Computed values

crystal & system & theory & remark & Ea (from the adsorbed state) [eV] & E(TS) − E(separated reactants) [eV] & reverse barrier from the adsorbed products [eV] & overall energy barrier including desorption (largest rise from any state to a subsequent one) [eV] \\
\hline
β-Si3N4(0001) with NH2 at 6.0 × 10¹⁴ cm⁻² and NH at 6.0 × 10¹⁴ cm⁻² & reaction N-Zr(NH2)(NMe2)2* + NH3 → N-Zr(NH2)2(NMe2)* + HNMe2 (co-reactant's ligand exchange; following N-H* + Zr(NMe2)4 → N-Zr(NMe2)3* + HNMe2 and then N-Zr(NMe2)3* + NH3 → N-Zr(NH2)(NMe2)2* + HNMe2; the grafted Zr is bonded to one NH and one NH2 of the surface), 1.50 nm² supercell & rev-vdW-DF2//r2SCAN+rVV10 & r2SCAN+rVV10 missed its lab check on barriers & 0.81 & 0.28 & 0.67 & 0.90 \\